Calculated properties

When monoclinic Y3Pd2Pt (P2_1/m) is calculated with r2SCAN, the theoretical Eg (with SOC) is 0.00 eV.